Simulation summary

BaTl2MoWO8 (R3m); DFT (r2SCAN); volume: 18.1 Å³ per atom